When aqueous-phase oxidation of SiH2(OH)-H at the Si-H bond by the HO2⁻ anion (explicit solvation by 3 extra waters, 1 molar etchant, oxidation in more than one elementary step) is calculated with DLPNO-CCSD(T)/CBS//B3LYP-D4 plus ωB97M-V/SMD solvation (remark: this method missed its lab check), the Gibbs energy of the reactant complex relative to the separated reactants (25 °C) is -8.3 kJ/mol, the Gibbs energy of the first transition state relative to the separated reactants (Si-O forms, 25 °C) is 23.3 kJ/mol, the Gibbs energy of the intermediate relative to the separated reactants (adduct, 25 °C) is -5.5 kJ/mol, the Gibbs energy of the second transition state relative to the separated reactants (H-O forms, Si-H breaks, O-O breaks and H transfer, 25 °C) is 43.0 kJ/mol and the Gibbs energy of the product complex relative to the separated reactants (25 °C) is -454.6 kJ/mol. We ran r²SCAN on Ni at a Σ = 13 (510)[001] symmetric tilt GB in face-centred cubic Cu (solute on the Cu site 3.5 Å away from the interface plane, boundary area of 0.98 nm² per solute atom) (remark: this method missed its lab check) and found that its segregation energy from a substitutional site in bulk Cu (negative if bound) is 0.02 eV.